monoclinic Ga$_{3}$AlN$_{2}$P$_{2}$ (Cm) / GGA-PBEsol / volume per atom: 15.2 Å3/atom
Y2Lu2O3S3 (Pm) / MACE-MPA-0 (machine-learned potential) / volume per atom: 19.0 Å3/atom
Zr2CoP (P21/m), (010) surface, 7.3 Å film / DFT-LDA (remark: doubtful: it includes the strain energy of another functional's geometry) / γ$_{surf}$: 2.25 J/m²
rock-salt PbTe (Fm-3m), In substituting for Pb, 1 in 16 / DFT-LDA (remark: doubtful) / total spin magnetic moment of the cell: 0.007 μ_B / maximum site-projected spin moment: 0.001 μ_B
monoclinic ordered InTe$_{0.5}$Se$_{0.5}$ (Cm), nanosheet, number of layers: 2 / DFT-LDA (remark: doubtful) / E$_{vac}$ − E$_{CBM}$: 4.72 eV
cubic Co (cobalt metal) (Fm$\bar{3}$m), (001) slab, t$_{film}$ = 14.1 Å / GGA-PBEsol (remark: doubtful: it includes the strain energy of another functional's geometry) / γ$_{surf}$: 2.94 J/m² [measured: Co (Fm-3m): mean surface energy 1.95 J/m² (solid-vapour, near melting point)]
hexagonal IrCuAl$_{2}$ (P6$_{3}$mc) / GGA-PBE / average DOS within approximately ±0.4 eV of the Fermi level: 0.409 states/eV per atom
orthorhombic Al$_{3}$GaTe$_{3}$Se (Immm) / LAK / average DOS within approximately ±0.4 eV of the Fermi level: 0.348 states/eV per atom
RuCoSi2 (P4/mmm), (110) surface, 8.1 Å film / WC / average DOS within approximately ±0.2 eV of the Fermi level: 0.393 states/eV per atom
trigonal ordered In$_{0.5}$Al$_{0.5}$As (P$\bar{3}$m1), Sn$_{As}$ center, Sn doping level: 25% / GGA-PBEsol / average DOS within approximately ±0.4 eV of the Fermi level: 0.347 states/eV per atom
hexagonal FeGe (P6/mmm), (10-10) surface, 14.3 Å film / GGA-PBE / average DOS within approximately ±0.2 eV of the Fermi level: 0.676 states/eV per atom / spin polarization near E$_{F}$: -35.86 % / maximum site-projected spin moment: 2.081 μ_B
hexagonal BaFe$_{2}$Al$_{9}$ (P6/mmm), Cu$_{Fe}$ center, Cu doping level: 16.7% / DFT-LDA (remark: doubtful) / average DOS within approximately ±0.4 eV of the Fermi level: 0.379 states/eV per atom
nitrate of potash-IV(010) surface, t$_{film}$ = 10.6 Å / HSE / theoretical lowest direct bandgap: 4.482 eV
hexagonal ordered Ta$_{0.2}$Nb$_{0.8}$N (P$\bar{6}$m2), Mo$_{Ta}$ center, 1-in-4 replacement / r²SCAN / substitution energy: 1.38 eV
cubic strontium disilicide(001) surface, t$_{film}$ = 6.5 Å / DFT-LDA (remark: doubtful: it includes the strain energy of another functional's geometry) / γ$_{surf}$: 1.06 J/m²
rhombohedral InGa$_{2}$AlS$_{6}$ (R3) / GGA-PBEsol / volume per atom: 18.6 Å3/atom
InAs (indium monoarsenide), slab cut parallel to the (110) plane, approximately 9 Å thick, with N on the outermost As sites / PBE+D3(BJ) / ionization potential (IP): 4.83 eV
orthorhombic CdHgSTe (Pmm2), Sb$_{Cd}$ center, 1-in-8 replacement / GGA-PBE / a: 4.549 angstrom / unit cell dimension b: 4.459 angstrom / unit-cell parameter c: 6.255 angstrom / mean dopant–neighbour distance over the 4 closest atoms: 2.836 angstrom / relative change in volume per atom: 1.158 %
6R-PbI2 (R-3m), sheet, 4 layers / DFT-LDA / E$_{vac}$ − E$_{CBM}$: 4.27 eV
Ge5Si (R3), As substituting for Si (site 2 of 2), 1 in 4 / GGA-PBE / substitution energy: 0.20 eV
Mo5Se7Te3 (Cm), sheet, 2 layers / PET-OMAD-S+D3(BJ) (machine-learned potential) / energy of cleavage: 0.91 J/m²
trigonal Nb$_{2}$C (niobium hemicarbide) (P$\bar{3}$m1), N$_{C}$ center, 1-in-9 replacement / PET-MAD-S 1.6 (machine-learned potential) / substitution energy: -1.06 eV
InGa2Al3P6 (Pm), Si substituting for Ga (site 2 of 2), 1 in 4 / PET-OMAD-S (machine-learned potential) / substitution energy: 0.55 eV
GeSi4 (R3m), neutral Ge vacancy (site 2 of 2), 30-atom cell, Si-rich / GGA-PBE (remark: doubtful: it includes the strain energy of another functional's geometry) / energy of formation: 3.22 eV